Calculated properties

NiCu2 (space group I4/mmm) | DFT (LDA) | formation energy from the elements: 0.02 eV atom⁻¹
Ge5Si7 (space group P3m1) | TPSS (remark: doubtful: it includes the strain energy of another functional's geometry) | formation energy from the elements: 0.04 eV atom⁻¹
NaLiNb2O6 (space group R32) | DFT-PBEsol | formation energy from the elements: -2.61 eV atom⁻¹
Sn2GeSiO8 (space group Cmm2) | DFT-PBE (remark: doubtful: it includes the strain energy of another functional's geometry) | formation energy from the elements: -1.62 eV atom⁻¹